| Compound | Space group | System | Functional | Net spin moment of the cell [μB] | Largest spin moment on one atom [μB] |
|---|---|---|---|---|---|
| SrVSi2O7 | P21/m | In substituting for V, 1 in 4 | LDA+U | 2 | 0.797 |
| orthorhombic Mo3VSe8 | No. 44 | neutral vacant selenium site (site 4 of 4), 24-atom simulation cell | HSE06 | 1.999 | 1.575 |